DFT results

Crystal	Case	Method	Remark	BE(Mo 3d5/2) relative to the Fermi edge with single-line experimental calibration [eV]	XPS chemical shift of Mo 3d5/2 from the substrate component [eV]
clean Mo(110) surface	surface Mo atom (bonded to 10 Mo, and to O of the adsorbate; 0.1 Å above the adsorbate-free surface's top heavy atom; one of 2 alike) beside intact adsorbed tBuOH, 0.89 nm⁻² coverage	PBEsol ΔSCF on r2SCAN+rVV10 geometries	its lab check passed, but had no case like this	227.79	-0.11